At the r2SCAN+rVV10 level, CaGe3Se4 in Pm, no. 6 shows a bulk modulus of 40 GPa.
According to r2SCAN, MgZrInGa in Pmmm has a bulk modulus of 86 GPa.
According to r2SCAN+rVV10, Sn4Se3S2 in C2/m, no. 12 has a bulk modulus of 41 GPa.
According to r2SCAN, Mo2Sb3 in C2/m has a bulk modulus of 111 GPa.